compound  method  remark  spin-splitting energy E(S = 1) − E(S = 0) [kJ mol⁻¹]
gaseous NiHCl2I  PBE0-D3(BJ)//ωB97X-D3(BJ)  spin-contaminated; a species has a lower, rearranged form  1.1